{"compound": "bare Co(0001) vs. a-SiO2 (4.1 OH/nm²)", "system": "initial uptake of tricarbonyl(trimethylenemethane)ruthenium with no inhibitor, p_precursor = 10 Pa", "method": "transition-state theory on r²SCAN+rVV10 (no better than guessing on published processes)", "remark": "this method missed its lab check on sticking probabilities; first steps on ideal surfaces, not a film's selectivity; one patch of a glass that a learned potential made; the reference surface relaxed to a lower form; the slab has a lower form; this approach missed its lab check on selectivity; uptake on Co(0001) may be too high", "log10[uptake rate on Co(0001) / uptake rate on SiO2] at 150 °C": 7.6}